Simulation summary

InAl<sub>2</sub>As<sub>3</sub> (indium aluminum arsenide) (Cc, #9), In vacancy defect, at the allowed chemical potentials that minimize its formation energy
functional: r2SCAN+rVV10 with HSE06 band edges
remark: further charges may be stable
energy of formation for net charge +1 with the electron chemical potential at the VBM: 2.29 eV
energy of formation for net charge 0 with the electron chemical potential at the VBM: 3.51 eV
energy of formation for net charge -1 with the electron chemical potential at the VBM: 4.05 eV
energy of formation for net charge -2 with the electron chemical potential at the VBM: 4.77 eV
energy of formation for net charge -3 with the electron chemical potential at the VBM: 6.04 eV

VO2 (P4/ncc), (110) surface, ending in 2 O over VO, from the bulk band edges
functional: r2SCAN+U
electron affinity: 4.8 eV

CdSnSbP (Cc, #9), Sn-site Al, at the allowed chemical potentials that minimize its formation energy
functional: r2SCAN+rVV10 with HSE06 band edges
ΔH<sub>f</sub> (E<sub>F</sub> = E<sub>VBM</sub> + E<sub>g</sub>/2): 0.69 eV

Sc<sub>4</sub>SeS<sub>5</sub> (C2/m, #12), Sc-site Nd, most favourable growth environment for this defect, position 4i, (x, y, z) = (0.18, 0, 0.12)
functional: r2SCAN with HSE06 band edges
remark: further charges may be stable
energy of formation for net charge 0 with the electron chemical potential at the VBM: 0.60 eV

intermetallic Mg<sub>2</sub>Au<sub>3</sub>Al (Cmmm, #65), (130) surface plane, half a layer of Au termination above Au and Mg<sub>2</sub>Al
functional: r²SCAN
average surface stress (f<sub>xx</sub> + f<sub>yy</sub>)/2 (positive in tension): 1.3 N/m

Co<sub>3</sub>In<sub>2</sub>O<sub>8</sub> (cobalt indium oxide) (C2/m, #12)
functional: r²SCAN
mean atomic volume: 10 Å3/atom

Ba<sub>3</sub>RuO<sub>6</sub> (barium ruthenium oxide) (C2/m, #12), (001) surface plane, half a layer of O termination above Ba
functional: r²SCAN
mean surface energy γ: 0.67 J/m2
average tensile surface stress (τ<sub>11</sub> + τ<sub>22</sub>)/2: 0.8 N/m

HfI<sub>4</sub> (hafnium(IV) iodide) (C2/c, #15), I vacancy defect, 8f lattice site located at 0.05, 0.37, 0.12
functional: r2SCAN+rVV10 with HSE06 band edges
ZPL energy for hole capture by the 0 charge state: 1.89 eV
Franck-Condon shift d<sub>FC</sub> for capture of a hole by a center of charge 0: 0.59 eV
mean phonon energy ħω for hole capture at q = 0: 14 meV
Huang–Rhys factor (lower bound) for hole capture in the 0 charge state: 41.6
classical barrier ΔE<sub>b</sub> for non-radiative hole capture in the 0 charge state: 0.72 eV
peak emission energy E<sub>em</sub> for hole capture at charge 0 (if radiative): 1.30 eV

full-Heusler Ni<sub>2</sub>TiIn, (111) surface plane, half a layer of Ni termination above Ti
functional: r²SCAN
vacuum work function: 4.1 eV

Ti<sub>5</sub>Ge (titanium germanide) (Cmmm, #65), (110) surface plane, half a layer of Ge termination above Ti
functional: r²SCAN
on-site magnetic moment μ of the outermost Ti atoms: 0.88 Bohr magnetons

L10 MnIr (P4/mmm), dilute Pt solute
functional: r²SCAN
remark: it replaces Ir
solution energy at the solubility limit: 0.28 eV
ΔV on adding the solute: 2.1 Å³ per solute atom

Pu(HPO3)2 (P-3m1), neutral H vacancy, H-rich
functional: r2SCAN+rVV10
ΔE<sub>f</sub>: 1.7 eV

intermetallic RhSn<sub>2</sub> (I4/mcm, #140), (110) surface plane, half a layer of Sn termination above Sn
functional: r²SCAN
vacuum work function: 4.4 eV

ZnO (P63mc), Cu on Zn's site, site 2b at 1/3 2/3 0.83
functional: r2SCAN with HSE06 band edges
no. of unpaired e⁻ (charge +1): 2
no. of unpaired e⁻ (charge 0): 1

monoclinic gallium(III) oxide, O-site F adjacent to a Ga vacancy defect
functional: HSE06
remark: v_Ga can rearrange into a lower defect
binding energy for (F<sub>O</sub>–Vac<sub>Ga</sub>) (q = +1) from F<sub>O</sub> (q = +1) + Vac<sub>Ga</sub> (q = 0) (positive = bound): 0.80 eV
binding energy for (F<sub>O</sub>–Vac<sub>Ga</sub>) (q = 0) from F<sub>O</sub> (q = +1) + Vac<sub>Ga</sub> (q = -1) (positive = bound): 1.20 eV
binding energy for (F<sub>O</sub>–Vac<sub>Ga</sub>) (q = -2) from F<sub>O</sub> (q = +1) + Vac<sub>Ga</sub> (q = -3) (positive = bound): 2.12 eV

CaAs2 (P21/m), (100) surface, ending in Ca over As
functional: r²SCAN
surface energy σ: 0.7 J/m2